First-principles data

With hybrid DFT (HSE06), we obtain for Ag2RbSbS4 (space group No. 154) a calculated band-gap energy of 1.7 eV.
Calculations on HfBa4O6 (space group No. 167) with r²SCAN+rVV10 yield a calculated band-gap energy of 3.5 eV.
Calculations on NbMnCa2O6 (space group No. 2) with r²SCAN+U yield a calculated band-gap energy of 0.9 eV.
Calculations on LaKTe2 (space group No. 166) with HSE06+D3 yield a calculated band-gap energy of 2.1 eV.